Simulation summary

[PBE+D3(BJ)] 2H-MoSSe in P6₃mc: energy relative to the P-6m2 order with 35% unlike pairs = -5.667 meV/atom